First-principles data

Y2AgCuO4 (yttrium silver copper oxide) in P-6m2, hexagonal by r2SCAN meta-GGA -> Bader volume averaged over Ag sites 24.0 Å³, Bader volume averaged over Y sites 12.7 Å³, Bader volume averaged over Cu sites 19.2 Å³, Bader volume averaged over O sites 14.7 Å³
SrZnGa2Si in Imm2 by r2SCAN meta-GGA -> Sr 4d projected DOS at the Fermi level (states/eV per Sr atom) 0.15, Zn 3d projected DOS at the Fermi level (states/eV per Zn atom) 0.009, Ga 4s projected DOS at the Fermi level (states/eV per Ga atom) 0.052, Ga 4p projected DOS at the Fermi level (states/eV per Ga atom) 0.19, Si 3p projected DOS at the Fermi level (states/eV per Si atom) 0.21
KAu(SO4)2 in P-1 by r2SCAN meta-GGA -> average electron effective mass 14.00 m_0
AmVSi2O7 in C2, monoclinic by r²SCAN+U shifted to the HSE06 gap -> c-axis refractive index at 589 nm 1.83, b-axis refractive index at 589 nm 1.91, refractive index along a* (λ = 589 nm) 1.94
Cs6GaSb3 (cesium gallium antimonide) in P2_1/m, monoclinic by r²SCAN+rVV10 -> formation enthalpy -0.6 eV per atom
SrIn6Sn5 intermetallic in Immm, orthorhombic by r2SCAN meta-GGA -> unscreened Drude plasma energy 5.40 eV, smallest principal Drude plasma energy ħω_p 4.94 eV, lowest volume plasmon energy Ep 11.82 eV, localized surface plasmon resonance quality factor −ε1/ε2 at 633 nm 0.91, percentage of solar radiation absorbed by an opaque slab 19 %, fraction of daylight transmitted by a 10-nm-thick film 11 %
LTO Nd2NiO4 by r²SCAN+U -> EFG tensor eigenvalue Vzz for Ni 10.1 ×10²¹ V/m², asymmetry parameter of the electric field gradient at Ni 0.03, Ni quadrupolar coupling constant CQ (absolute value) 39.5 MHz, highest ν_NQR(Ni) 19.8 MHz
Y4Pt9Al24 intermetallic in P-1, triclinic by r2SCAN meta-GGA -> Y 4d projected DOS at the Fermi level (states/eV per Y atom) 0.41, Pt 5d projected DOS at the Fermi level (states/eV per Pt atom) 0.088, Al 3p projected DOS at the Fermi level (states/eV per Al atom) 0.15